First-principles data

KNbOCl4 (C2) | r²SCAN+rVV10 | theoretical bandgap: 2.82 eV
La3ScO6 (R-3) | r²SCAN shifted to the HSE06 gap | refractive index for 589 nm light polarised normal to the c axis: 2.00 | refractive index along the c axis at 589 nm: 1.98
CsLiTiO3 (Cmcm) | DFT-HSE06 | theoretical bandgap: 5.06 eV
Hg2Cd2ZnTe5 (I-4m2) | r²SCAN+rVV10 | modulus of elasticity in shear: 15.0 GPa | Young's modulus: 40.4 GPa | lateral contraction ratio ν: 0.35 | calculated density: 6.63 g/cm^3 | bulk modulus −V(∂P/∂V): 44.6 GPa | universal anisotropy index A^U: 0.94
YBi(AsO4)2 (I-4m2) | DFT-r2SCAN | number of 4s electrons per arsenic atom in filled states: 0.5 | occupied As 4s band center relative to the valence band maximum: -8.77 eV | number of 4p electrons per arsenic atom in filled states: 1.2 | occupied As 4p band center relative to the valence band maximum: -5.15 eV | number of 2p electrons per oxygen atom in filled states: 5.0 | occupied O 2p band center relative to the valence band maximum: -2.85 eV
Ti5NbC3 (C2/m) | DFT-r2SCAN | modulus of elasticity in shear: 119 GPa | Young's modulus: 299 GPa | lateral contraction ratio ν: 0.25 | calculated density: 5.10 g/cm^3 | bulk modulus −V(∂P/∂V): 202 GPa | universal anisotropy index A^U: 0.24
BaRhZnGa2 (P4/mmm) | DFT-r2SCAN | volume-normalized absorption cross section of a small nanosphere in water (400–700 nm): 11 μm²/μm³ | volume-normalized absorption cross section of a small nanosphere in water (700–1350 nm): 4.0 μm²/μm³
Na4La3CeS8 (R-3m) | r²SCAN+rVV10 | splitting between the top valence band and the next same-spin band: 1.98 eV | splitting between the highest spin-up and highest spin-down valence states: 1.97 eV
TlUTeO6 (Imma) | DFT-r2SCAN | magnitude of ms(U) with SOC: 0.82 μ_B
YMgPt4Ga2 (R-3m) | DFT-r2SCAN | theoretical energy gap including spin-orbit interaction: 0.00 eV
ZnRuO4 (P2/c) | DFT-r2SCAN | bandgap pressure coefficient αP: -8.4 meV/GPa | theoretical volumetric deformation potential of the energy gap: 1.34 eV | theoretical change in the smallest direct energy gap per unit volumetric strain: 0.72 eV | d(log moment)/d(log volume): 0.30 | bulk modulus −V(∂P/∂V): 159 GPa
γ-brass Fe2Zn11 | DFT-r2SCAN | mean atomic volume: 13.6 A^3/atom